First-principles data

GaP:Si (F-43m, [Si] = 1.5×10²¹ cm⁻³, 6.25% of the P sublattice) (periodic array of neutral dopants, at the undoped r2SCAN lattice, no spin-orbit coupling) was studied in r2SCAN meta-GGA (remark: not checked against measurements), where its L-valley energy relative to the conduction band minimum in the undoped host equals 0.186 eV, its change from undoped to doped in the band-edge-referenced energy of the L conduction valley equals 0.025 eV, its undoped-host Γ-valley offset E_Γ − E_c equals 0.485 eV and its dopant-induced change in the offset of the zone-center conduction valley from the band edge equals 0.123 eV.